Simulation summary

[r²SCAN] BiCaNaF₆ in #143: mean Bader charge (Na) = 0.91 e, mean Bader charge (Ca) = 1.70 e, mean Bader charge (Bi) = 2.27 e, mean Bader charge (F) = -0.81 e